Simulation summary

Calculations on Li1 N1 Te1 Th1 in R-3m with PBEsol (remark: without LO-TO splitting) yield a top optical phonon of 559 cm⁻¹.
Calculations on Ba3 Ra2 Se6 Sr1 in Cm with PET-MAD-S 1.6 (machine-learned potential) yield a shear modulus (Hill average) of 23.44 GPa, a Young's modulus (Hill average) of 58.14 GPa, a highest zone-centre vibration of the computed cell of 166.9 cm⁻¹, an energy of mixing from RaSr2Se3 and RaBa2Se3 in the P-3m1 structure of 4.443 meV/atom, a Poisson's ratio (Hill average) of 0.240 and a longitudinal speed of sound in a polycrystal of 3.569 km/s.
Calculations on Ag1 Li2 P1 S4 in I-42m with PET-OMat-S (machine-learned potential) (remark: without LO-TO splitting) yield a top optical phonon of 510 cm⁻¹.
With LDA, we obtain for NaICl2 in C2/c (remark: doubtful) a hole mass (harmonic mean over directions) of 1.480 m_e.
With r2SCAN, we obtain for Nb3Mo3NiAl in Pmm2 a volume of 15.7 Å³ per atom.
Calculations on Tl3In2Cl2Br3 in Cm (-1.2% biaxial strain in the (001) plane) with PBEsol yield an energy relative to the unstrained cell of 0.685 meV/atom and a mean in-plane stress, positive in tension of -0.272 GPa.
Calculations on Nb1 Pt1 in Amm2 with LDA (remark: doubtful: it includes the strain energy of another functional's geometry) yield an energy of formation of -0.51 eV per atom.
With PET-OMAD-S (machine-learned potential), we obtain for Sr2PN in Cm a highest zone-centre vibration of the computed cell of 891.8 cm⁻¹.
Calculations on Ca1 P1 Rh1 in P63/mmc with PBEsol+DMFT yield a largest lasting moment of a d shell in the paramagnet of 0.062 μB, a largest instantaneous moment of a d shell of 1.114 μB and a mass enhancement of the quasiparticles of 1.069.
With HSE12s, we obtain for Nb2 O8 Sn1 Sr1 in C2/m a calculated smallest direct gap of 6.301 eV, a shear modulus (Hill average) of 30.47 GPa, a Young's modulus (Hill average) of 77.14 GPa, a Poisson's ratio (Hill average) of 0.266, a longitudinal speed of sound in a polycrystal of 4.669 km/s and a transverse speed of sound in a polycrystal of 2.636 km/s.
With optB88-vdW, we obtain for InAl3N3Sb in Pm a calculated band gap of 0.00 eV.
Calculations on Fe1 Nb2 Pt1 Sn2 in I-42d (+3% biaxial strain in (100), no Poisson relaxation) with HSE06 yield a calculated smallest direct gap of 1.252 eV, an energy relative to the unstrained cell of 40.00 meV/atom and a mean in-plane stress, positive in tension of 10.70 GPa.
Calculations on Ni2In-type CaH2 (unrelaxed symmetry: Cmcm) with PBEsol yield a lowest optical phonon at the zone centre (negative if imaginary) of 162.5 cm⁻¹.
Calculations on K2NiF4-type Ba2ZrO4 (-4.5% biaxial strain in (001), no Poisson relaxation) with evGW@r²SCAN yield a calculated smallest direct gap of 5.197 eV.
With MS-PBEl, we obtain for Mg3ZnAg2 in P4/mmm a density of states within about 0.2 eV of the Fermi level of 0.299 states/eV per atom.
With HSE06, we obtain for 1T-PdSe2 in P-3m1 (+2% axial strain along [0001] at fixed cross-section) a density of states within about 0.2 eV of the Fermi level of 0.284 states/eV per atom, a mean Fermi velocity of 4.855 10⁵ m/s, an energy relative to the unstrained cell of 0.251 meV/atom and a uniaxial stress, positive in tension of 0.315 GPa.
With HSE06, we obtain for Ga1 Ta1 W2 in P4/mmm a bulk modulus of 242 GPa.
With r2SCAN, we obtain for Fr2 I5 Na3 in C2/m a shear modulus (Hill average) of 5.71 GPa, a Young's modulus (Hill average) of 14.87 GPa, a Poisson's ratio (Hill average) of 0.301, a longitudinal speed of sound in a polycrystal of 2.175 km/s, a transverse speed of sound in a polycrystal of 1.161 km/s and an elastic Debye temperature of 108.5 K.
Calculations on Cu1 Pt2 in I4/mmm with PBEsol yield a density of states within about 0.2 eV of the Fermi level of 1.237 states/eV per atom, a mean Fermi velocity of 3.481 10⁵ m/s, a Drude plasma energy (mean over directions) of 6.643 eV, a Drude plasma energy (in the basal plane) of 7.170 eV, a Drude plasma energy (along c) of 5.439 eV and a resistivity times mean free path, ρλ (mean over directions) of 5.503 10⁻¹⁶ Ω m².
With MGGAC, we obtain for F6 Ga1 La1 in R-3 (remark: doubtful) a hole mass (harmonic mean over directions) of 7.933 m_e.
Calculations on AlSe in Fm-3m with r2SCAN yield a density of states within about 0.2 eV of the Fermi level of 0.427 states/eV per atom and a mean Fermi velocity of 8.769 10⁵ m/s.
With r²SCAN+D3(BJ), we obtain for Bi2 Se5 Sn1 in P1 a shear modulus (Hill average) of 5.59 GPa, a Young's modulus (Hill average) of 14.82 GPa and a Poisson's ratio (Hill average) of 0.325.
Calculations on Ag1 Cu1 Sc2 Se4 in I-42m (uniaxial [001] strain of +1.5%) with r2SCAN yield a lowest optical phonon at the zone centre (negative if imaginary) of 28.02 cm⁻¹, a mean electronic relative permittivity of 7.171 and a long-wavelength refractive index (mean over directions) of 2.678.
With r²SCAN+rVV10, we obtain for CdI2-type VI2 in P-3m1 a volume of 32.2 Å³ per atom.
With HSE06+D3(BJ), we obtain for F in I4/m a volume of 20.2 Å³ per atom.
With PBEsol, we obtain for Al2 Ca1 Te4 in I422 an elastic constant C13 of 17.24 GPa, an elastic constant C33 of 85.85 GPa, an elastic constant C44 of 20.83 GPa and a Poisson's ratio (Hill average) of 0.275.
Calculations on Mg3Y2Mn in P4/mmm with r2SCAN (remark: doubtful: it relaxed to a cell whose proportions differ from the given one's by over 8%) yield a net moment of 0.62 μB per atom.
Calculations on Ba2Te2SeS in P1 (+1.2% biaxial strain in the (001) plane) with GW (G₀W₀@r²SCAN) yield a calculated band gap of 1.94 eV.
With N12, we obtain for Cl6 Si1 Tl2 in Fm-3m a shear modulus (Hill average) of 2.94 GPa, a Young's modulus (Hill average) of 8.13 GPa, an elastic constant C11 of 13.84 GPa, an elastic constant C12 of 10.25 GPa and an elastic constant C44 of 4.10 GPa.
Calculations on As1 Cs2 P1 Si1 in Ima2 with r2SCAN yield a static permittivity of 9.5.
With r²SCAN+rVV10, we obtain for Pt1 S6 Sn2 in P-3m1 a hole mass (harmonic mean over directions) of 2.285 m_e.
Calculations on Cd1 Mg1 O4 Zn2 in I-42m with PBEsol (remark: doubtful) yield a static permittivity of 9.5.